RuO(OH)* → RuO2* + H* on Ru(10-11) | rev-vdW-DF2 (remark: this method missed its lab check) | energy barrier for the surface reaction from the adsorbed initial state: 0.92 eV
reaction CH2NH(a) → CHNH(a) + H(a) on δ-Ni2Si(100), Ni termination, b < a < c axis convention | rev-vdW-DF2 (remark: this method missed its lab check) | energy barrier for the surface reaction from the adsorbed initial state: 0.47 eV | transition-state energy referenced to the vapour-phase reactant: -1.08 eV
the reaction CCHCHCHC* → CCHCHCC* + H* on Mo(110) | optB88-vdW//rev-vdW-DF2 (remark: the same calculation in rev-vdW-DF2 missed its lab check) | energy barrier for the surface reaction from the adsorbed initial state: 0.69 eV
elementary step SiH3SiH2SiH2(ad) → SiH2SiH2(ad) + SiH3(ad) on TiSi(210) terminated by Si atoms (axis order b < c < a) | r2SCAN+rVV10//rev-vdW-DF2 (remark: the same calculation in rev-vdW-DF2 missed its lab check; an adsorbate has partly split) | energy barrier for the surface reaction from the adsorbed initial state: 0.63 eV
cyclo[CH(SiI3)CHCHCHCH]* → cyclo[CH(SiI2)CHCHCHCH]* + I* on Ru/Si-terminated CsCl-type RuSi(110) | r2SCAN+rVV10//rev-vdW-DF2 (remark: the same calculation in rev-vdW-DF2 missed its lab check) | energy barrier for the surface reaction from the adsorbed initial state: 0.22 eV | transition-state energy referenced to the vapour-phase reactant: -1.49 eV
Ir(c-CCHCHCHCH)(C2H4)2* → Ir(C2H4)2* + c-CCHCHCHCH* on Ir(111) | RPBE//rev-vdW-DF2 (remark: the saddle has no imaginary mode on a rigid slab; the saddle is mainly another motion than the bond's breaking) | energy barrier for the surface reaction from the adsorbed initial state: 0.69 eV
reaction Mo(HN(CH3)2)(N(CH3)2)(NH)* → Mo(N(CH3)2)(NH)* + HN(CH3)2* on Mo/N-terminated β-Mo2N(001) | rev-vdW-DF2 (remark: this method missed its lab check; the barrier may be too low, as DFT didn't follow the whole path) | energy barrier for the surface reaction from the adsorbed initial state: 0.95 eV
the reaction SiOC(CH3)(CHC(CH3)(O))* → acac* + Si* on Cu(111), acac: acetylacetonate | RPBE//rev-vdW-DF2 | energy barrier for the surface reaction from the adsorbed initial state: 1.03 eV
the reaction Co(iPr-amd)* → Co(CH3CH(CH3)NC(CH2)NCH(CH3)CH3)* + H* on Si-terminated CoSi2(111), iPr-amd: N,N'-diisopropylacetamidinate | RPBE//rev-vdW-DF2 | energy barrier for the surface reaction from the adsorbed initial state: 1.98 eV
H loss from cyclo[CCCH2CH2CCCH2CH]* to the surface, giving cyclo[CCCH2CHCCCHCH2]* + H*, on Rh(211) | rev-vdW-DF2 (remark: this method missed its lab check) | energy barrier for the surface reaction from the adsorbed initial state: 0.67 eV
the reaction CH3N* → CH2N* + H* on Al-terminated θ-CuAl2(001) | rev-vdW-DF2 (remark: this method missed its lab check) | energy barrier for the surface reaction from the adsorbed initial state: 1.35 eV
Ta(NH)Cl2* → TaNCl2* + H* on the N-terminated ε-TaN(10-11) surface | RPBE//rev-vdW-DF2 (remark: the barrier may be far too high, as the path may not begin at the reactant's lowest pose) | energy barrier for the surface reaction from the adsorbed initial state: 1.17 eV